{"compound": "zinc-blende gallium arsenide", "system": "tungsten at an interstitial site (Wᵢ), charge +3, spin 3/2, about Td symmetry, nucleus: As with 4 Ga at 2.44 to 2.45 Å, 8.52 Å from the atom with the most spin, mean of 12 alike", "method": "HSE06 hybrid DFT", "remark": "the isotropic part lacks core polarization; in a test radical the isotropic part was over 25% off the all-electron value", "isotropic part of the ⁷⁵As hyperfine interaction [MHz]": 0.95, "axial hyperfine interaction parameter b for ⁷⁵As (where A∥ = a + 2b) [MHz]": 0.22}